Task: estimate the r²SCAN result for a Zn atom (bonded to 4 O; 2.97 Å from the defect) at an O vacancy holding two H (charge +2; as one H on metal and a hydroxyl; the missing O was bonded to 1 In, 1 Ga and 1 Zn; nearest metals Ga at 1.6 Å, Zn at 2.0 Å, Zn at 3.0 Å, In at 3.0 Å and In at 3.6 Å) in low-density a-InGaZnO4 (ρ = 5.24 g/cm³) (remark: such values missed their lab check; a learned potential made the glass).
Answer: zinc-67 quadrupolar coupling C_Q 28.9 MHz and quadrupolar asymmetry 0.68